First-principles data

| crystal | space group | case | functional | remark | result |
|---|---|---|---|---|---|
| WSi₂ | I4/mmm | iridium at the silicon position | optB86b-vdW on r²SCAN geometries | not checked against measurements; may not be converged with the cell's size | solution energy (against bulk Ir and bulk Si) 2.50 eV |
| Pd₂Si | P-62m | lanthanum at the silicon position, lowest-energy inequivalent site, rich limits bounded by the elemental phases or spontaneous vacancy formation, competing compounds not considered | DFT (r2SCAN) | not checked against measurements | solution energy (Pd-rich, La from bulk La) -1.46 eV; solution energy (Si-rich, La from bulk La) 0.61 eV |
| RhSi | Pnma | germanium at the rhodium position | DFT (r2SCAN) | not checked against measurements | solution energy (against bulk Ge and bulk Rh) 3.33 eV |
| IrAl | Pm-3m | Ar bound to the Ir vacancy, Ar coordinated by 8 Al and 6 Ir, vacancy formation energy included, Ar referenced to Ar gas and removed Ir to elemental Ir | r²SCAN+rVV10 on rescaled r²SCAN geometries | not checked against measurements; the real crystal is probably full of vacancies, unlike this ideal one | solution energy (without zero-point energy) 8.64 eV; solution energy (with zero-point energy from r2SCAN) 8.68 eV |
| TiSi | Pnma | scandium at the titanium position, Δμi ≤ 0 and vacancy E_f ≥ 0 as the only bounds on the rich limits, no limits from other compounds | RPBE on r²SCAN geometries | not checked against measurements | solution energy (Ti-rich, Sc from bulk Sc) 0.19 eV; solution energy (Si-rich, Sc from bulk Sc) -1.29 eV |
| NiSi₂ | Fm-3m | molybdenum at the nickel position | RPBE on r²SCAN geometries | not checked against measurements | solution energy (against bulk Mo and bulk Ni) 1.60 eV |
| NbAl₃ | I4/mmm | vanadium at the aluminum position, most stable of the symmetry-inequivalent sites | RPBE on r²SCAN geometries | not checked against measurements | solution energy (against bulk V and bulk Al) 1.25 eV |
| IrSi | Pnma | F bound to the Si vacancy, fluorine absorbed from gaseous F₂ at a site bordered by 4 Ir, counting the cost of creating the vacancy by moving one Si to its elemental phase | RPBE on rescaled r²SCAN geometries | not checked against measurements | solution energy (without zero-point energy) 2.05 eV; solution energy (with zero-point energy from r2SCAN) 2.06 eV |